{"formula": "α-Al₂O₃", "sg": "R-3c, #167", "case": "nearest-neighbor Ge_Al–V_Al pair, charge 0, spin 1, about C1 symmetry, nucleus: Al with 6 O at 1.79 to 2.04 Å, 1.94 Å from the atom with the most spin, mean of 2 alike", "xc": "DD-PBE0 on HSE06 geometries", "remark": "the ground state is unsure; the isotropic part lacks core polarization", "isotropic component of the aluminum-27 hyperfine interaction [MHz]": -8.09, "b(²⁷Al) = (A∥ − A_iso)/2 [MHz]": 0.71}
{"formula": "wurtzite AlN", "case": "P_Al defect, charge -3, spin 1/2, about C1 symmetry, nucleus: Al with 4 N at 1.86 to 1.92 Å and 1 P at 2.55 Å, 2.55 Å from the atom with the most spin", "xc": "HSE06 hybrid DFT", "remark": "this charge is never the stable one; rough, as it's sensitive to the k-mesh; the isotropic part lacks core polarization", "isotropic component of the aluminum-27 hyperfine interaction [MHz]": -7.50, "b(²⁷Al) = (A∥ − A_iso)/2 [MHz]": 1.20}